First-principles data

Within r²SCAN, NbMoRu2Co2 (Cm, #8) (ε_biax = -0.5% in the (001) plane) is found to have a volume of 13.3 Å3/atom.
Within r2SCAN+D3(BJ), C8H2Cl4O4 (C2/m, #12) (pressurized to 6 GPa) is found to have a volume of 11.5 Å3/atom.
Within PET-OMat-S (machine-learned potential), Np2Te5 (P42/nmc) is found to have a volume of 29.6 Å3/atom.
Nb2Cu3Ti (P6_3/mmc, #194) was studied in MACE-MPA-0 (machine-learned potential), where its volume equals 14.8 Å3/atom.